Computed values

[r2SCAN+rVV10] double perovskite LiLa₂ReO₆(010) slab, film thickness 5.7 Å: ionization energy = 4.94 eV
[HISS+SOC] SrTe (strontium telluride) in P6₃/mmc, hexagonal, (101̄0) slab, film thickness 15.9 Å: ionization energy = 5.68 eV
[GGA-PBEsol] TlHfS₂F(100) slab in P2₁/m, monoclinic, film thickness 15.0 Å: ionization energy = 6.02 eV
[GGA-PBEsol] Cd2HgSe2Te in P3m1, (11-20) surface, 6.6 Å film: ionization energy = 5.33 eV
[r²SCAN] NaIBr₃(100) slab in P1̄, triclinic, film thickness 11.1 Å: ionization energy = 6.55 eV
[HSE] ZnSeF(100) slab in C2, monoclinic, film thickness 6.8 Å: ionization energy = 7.09 eV
[HSEsol] ordered In₀.₆Ga₀.₄P(100) slab in Imm2, orthorhombic, film thickness 8.0 Å: ionization energy = 5.74 eV
[HSE] Sn₃Ge₃S₄Se₈, freestanding sheet: ionization energy = 6.32 eV
[r²SCAN] Cu2ZnSnSeTe3 in Cm, (010) surface, 4.2 Å film: ionization energy = 5.45 eV
[r²SCAN] RhAsS(001) slab in P2₁3, cubic, film thickness 11.5 Å: ionization energy = 5.17 eV
[r²SCAN] ordered InP₀.₅Sb₀.₅, (110)-oriented film, ca. 9 Å thick: ionization energy = 5.07 eV
[HSE] KCuO₂ (potassium cuprate(III)) in Cmcm, orthorhombic, (100) slab, film thickness 11.2 Å: ionization energy = 5.01 eV
[HISS] ordered Sn₀.₂₅Ge₀.₇₅(100) slab in C2, monoclinic, 4.2 Å layer with hydrogen surface passivation (remark: doubtful: this k-mesh is coarse for a metal): ionization energy = 5.46 eV
[GGA-PBEsol] ordered CdS₀.₄Se₀.₆(100) slab in I4̄m2, tetragonal, film thickness 8.5 Å: ionization energy = 5.76 eV
[SCAN+rVV10] Cd₂Hg₃S₂Te₃(112̄0) slab in R3m, rhombohedral, film thickness 6.6 Å: ionization energy = 5.38 eV
[r²SCAN] Cd2SiO4 in Fddd, (001) surface, 8.9 Å film: ionization energy = 6.97 eV
[r²SCAN] Al₂TeSe₄(101) slab in I4/m, tetragonal, film thickness 9.7 Å: ionization energy = 5.91 eV
[BLYP] Cu₂GeSSe₂(100) slab in Cmc2₁, orthorhombic, film thickness 11.5 Å: ionization energy = 4.51 eV
[r2SCAN+D3(BJ)] ZrSe₃ (zirconium triselenide) in P2₁/m, monoclinic, freestanding sheet, 2 ML: ionization energy = 5.60 eV
[vdW-DF-cx] KNa₂Sb(110) slab in Fm3̄m, cubic, film thickness 5.4 Å: ionization energy = 2.06 eV
[HSE] CdZn₄SSe₄(100) slab in I4̄m2, tetragonal, film thickness 6.0 Å: ionization energy = 6.07 eV
[GGA-PBEsol] InGaNSb(100) slab in Pmn2₁, orthorhombic, film thickness 5.7 Å: ionization energy = 4.99 eV
[HISS+SOC] ordered In₀.₅Ga₀.₅P(112̄0) slab in R3̄m, rhombohedral, film thickness 6.0 Å: ionization energy = 5.30 eV
[GGA-PBEsol] BeCd₂O₃(110) slab in Cmc2₁, orthorhombic, film thickness 10.0 Å: ionization energy = 5.51 eV